Calculated properties

| compound | system | theory | remark | result |
|---|---|---|---|---|
| a Ga vacancy near the interface of pseudomorphic Al0.25Ga0.75N on GaN(0001) | 1.0 Å into the Al0.25Ga0.75N from interface 2, the N face, (000-1), of GaN against Al0.25Ga0.75N, at a site bonded to 4 N | HSE | one site in one model; a metastable level; the defect moves or rebonds away from this site; a broken-symmetry spin state; this method missed its lab check | +2/+1 CTL relative to the GaN VBM 0.61 eV; CTL (+2/+1) depth below the GaN CBM 2.60 eV; +2/+1 CTL relative to the Al₀.₂₅Ga₀.₇₅N VBM 0.83 eV; CTL (+2/+1) depth below the Al₀.₂₅Ga₀.₇₅N CBM 2.89 eV |
| complex of one nitrogen vacancy and 2 hydrogen atoms near the interface of Si₃N₄ on the polar surfaces of GaN | in the GaN, 6.0 Å away from interface 2 with Si₃N₄, nitrogen face (0001̄) | HISS | one site in one model; a metastable level in HSE06; the same calculation in HSE06 missed its lab check | +1/0 CTL relative to the GaN VBM 3.90 eV; 0/-1 CTL relative to the GaN VBM 3.53 eV |
| nitrogen vacancy near the SiO₂/GaN(11̄00) interface | in GaN, 3.3 Å from interface 1, bonded to 4 Ga atoms | HSE | one site in one model; a metastable level; this method missed its lab check | +3/+2 CTL relative to the GaN VBM 0.62 eV; CTL (+3/+2) depth below the GaN CBM 2.59 eV; thermodynamic charge-state transition energy (+3/+2) measured from the valence band top of amorphous SiO₂ 1.51 eV; thermodynamic transition level (+3/+2), energy below the conduction band minimum of amorphous SiO₂ 5.96 eV; +2/+1 CTL relative to the GaN VBM 0.54 eV; CTL (+2/+1) depth below the GaN CBM 2.67 eV |
| V_N + F near the Al₂O₃/GaN(0001) interface | in the GaN, 6.2 Å away from interface 2 with Al₂O₃, nitrogen face (0001̄) | r²SCAN | one site in one model; the same calculation in HSE06 missed its lab check | +2/0 CTL relative to the GaN VBM 2.04 eV |
| O interstitial near the Al₂SiO₅/GaN(0001) interface | 3.1 Å into the amorphous Al2SiO5 from interface 2, the N face, (000-1), of GaN against Al2SiO5, bonded to 1 Al + 1 O at charge +1, bonded to 1 Al + 1 Si at charge -2 | HISS | one site in one model; includes a wider rearrangement of the stack; the defect moves or rebonds away from this site; the same calculation in HSE06 missed its lab check | 0/-2 CTL relative to the GaN VBM 2.29 eV |